{"formula": "tetragonal aluminum orthoniobate", "sg": "P-4m2, #115", "case": "pressure: 5 GPa", "xc": "PET-OMAD-S (machine-learned potential)", "lowest optical phonon at the zone centre (negative if imaginary) [cm⁻¹]": -98.03}
{"formula": "tetragonal BaSrF4", "sg": "P4/mmm, #123", "xc": "HSE06@PBE", "calculated band gap [eV]": 8.63}